Within LDA, a (11-20)-oriented surface of Sn2CGe (R3m, #160) (5.8 Å thick film) is found to have a computed smallest direct gap of 0.402 eV. Within r2SCAN+rVV10, V_F^0 in rocksalt rubidium fluoride (supercell size: 32 atoms) is found to have a net spin moment of the cell of 1 μB and a largest spin moment on one atom of 0.019 μB. Within PBE+D3, Al_Ge in GeSiN2O (Cc, #9) (dopant: Al, 16.7%) is found to have a computed widest gap near the Fermi level of 3.956 eV and a computed gap between filled and empty levels of 0.000 eV. ZnCd2Sn3O6 (Cm, #8) was studied in PBEsol, where its density equals 5.839 g/cm³, its mean distance to the nearest neighbour equals 2.114 Å, its lattice constant a equals 14.44 Å, its lattice constant b equals 5.511 Å, its lattice constant c equals 5.386 Å and its β of the conventional cell equals 100.0 °. Within MACE-MPA-0 (machine-learned potential), a (001)-oriented surface of phase V disodium sulfate (6.2 Å thick film) is found to have a surface energy of 0.34 J/m². A (111)-oriented surface of L12-ordered Fe3Pt (6.5 Å thick film) was studied in PBE, where its magnetic moment equals 2.27 μB per atom. Within PBE, MnFe4B2Si (I4/mcm, #140) is found to have a density of states within about 0.4 eV of the Fermi level of 0.843 states/eV per atom, a spin polarisation near the Fermi level of -20.06 % and a largest spin moment on one atom of 2.043 μB. A (010)-oriented surface of SnSiO4 (Cmmm, #65) (13.0 Å thick film) was studied in PBEsol+D3(BJ), where its ionization energy equals 7.33 eV. Within PBEsol, K2NaAu3Sb2 (R-3m, #166) is found to have an electron effective mass of 0.28 electron masses. S_Se in β-indium(II) selenide (P6_3/mmc, #194) (1 in every 16 substituted) was studied in LDA (remark: doubtful: it includes the strain energy of another functional's geometry), where its substitution energy equals -0.25 eV. Within PBEsol, Ta3NbW4 (Pmmm, #47) is found to have a formation energy of -0.07 eV per atom. A (11-20)-oriented surface of ScGaZnO4 (R3m, #160) (4.9 Å thick film) was studied in HSE03, where its computed band gap equals 3.81 eV. A (101)-oriented surface of BaMn2P2 (I4/mmm, #139) (10.9 Å thick film) was studied in PBE, where its mean distance to the nearest neighbour equals 2.451 Å, its distance between the film's outermost nuclei equals 9.768 Å and its shortest distance between two atoms equals 2.238 Å. GaAlS3 (C2/m, #12) was studied in r2SCAN, where its shortest distance between two atoms equals 2.245 Å. A (100)-oriented surface of BaAl4 (I4/mmm, #139) (13.6 Å thick film) was studied in PBEsol, where its surface energy equals 0.88 J/m². Within PET-OMAD-S (machine-learned potential), TaNbGa6 (C2/m, #12) is found to have a volume of 15.4 Å³ per atom. A two-dimensional (2D) nanosheet of SiSSe (P3m1, #156) (4 monolayers) was studied in r2SCAN+rVV10 (remark: doubtful), where its electron affinity equals 4.92 eV. GeTiO3 (R-3) was studied in LDA, where its formation energy equals -2.55 eV per atom. Ta_V in Ca3VCAs2 (P-6m2, #187) (1 in every 4 substituted) was studied in r2SCAN, where its density of states within about 0.4 eV of the Fermi level equals 0.529 states/eV per atom, its spin polarisation near the Fermi level equals 26.64 %, its net spin moment of the cell equals 8.659 μB and its largest spin moment on one atom equals 2.122 μB. Within PBE, Ta_W in MoWO6 (P4mm, #99) (1 in every 4 substituted) (remark: doubtful: it includes the strain energy of another functional's geometry) is found to have a substitution energy of -0.64 eV. A two-dimensional (2D) nanosheet of Sb4SSeTe4 (C2/m, #12) (2 monolayers) was studied in HSE06, where its electron affinity equals 4.26 eV. Within PBEsol, a neutral As vacancy (next to 1 Ga and 3 In) in In3GaAs4 (Amm2) (32-atom cell) is found to have a mean outward shift of the defect site's first shell of neighbours of -0.174 Å and a largest shift of a host atom of 0.798 Å. Within PET-MAD-S 1.6 (machine-learned potential), La2MgZn (P4/mmm, #123) is found to have a shear modulus (Hill average) of 14.23 GPa, a Young's modulus (Hill average) of 37.59 GPa, an energy of mixing from LaZn and LaMg in the Pm-3m structure of 38.64 meV/atom, a Poisson's ratio (Hill average) of 0.321, a longitudinal speed of sound in a polycrystal of 3.196 km/s and a transverse speed of sound in a polycrystal of 1.641 km/s. V_Mo^0 (next to 3 Mo, 3 Nb and 2 W) in NbW3Mo3 (R3m, #160) (28-atom supercell, referenced to the pure elements) was studied in PBEsol, where its formation energy equals 3.68 eV.